Calculated properties

COH adsorbed on Mo/N-terminated β-Mo2N(001)
functional: rev-vdW-DF2
net QTAIM charge on the adsorbate: -1.02 e
ΔΦ (after minus before adsorption) at one adsorbate per 1.08 nm²: -0.09 eV
highest harmonic vibrational frequency of the adsorbate: 3500 cm^-1

wurtzite GaN co-doped with Mg (37.5% of cation sites) and W (12.5% of cation sites), relaxed lattice parameters and positions (zero stress), one Ga24Mg18W6N48 SQS, no configurational averaging
functional: r2SCAN+rVV10
effective number of nearest neighbors of Ga: 3.6
average first-shell bond length of Ga: 1.936 angstrom
effective number of nearest neighbors of Mg: 3.8
average first-shell bond length of Mg: 2.062 angstrom
effective number of nearest neighbors of W: 3.9
average first-shell bond length of W: 1.873 angstrom

gas-phase ligand exchange between SnCl4 and Si2H6 to form SnHCl3 and SiH3SiH2Cl
functional: r2SCAN-D4//ωB97X-D3(BJ)
remark: not checked against measurements
enthalpy change of the reaction at 298 K: -14.9 kJ/mol

Cl-terminated Si(100)-(2×1) (one Cl per dimer atom), one impact of a neutral 25 eV Ar atom, incident along the normal, on a line that passes 0.51 Å from Cl 1.9 Å above the top and 0.27 Å from Si at the top, slab at 0 K, depths below the host's highest atom, negative above it
functional: r2SCAN molecular dynamics
remark: one trajectory, not a mean
slab kinetic energy at 1.2 fs: 0.00 eV
slab kinetic energy at 7.1 fs: 0.00 eV
slab kinetic energy at 13.1 fs: 0.02 eV
slab kinetic energy at 19.4 fs: 0.68 eV
slab kinetic energy at 24.1 fs: 4.37 eV
slab kinetic energy at 29.8 fs: 12.82 eV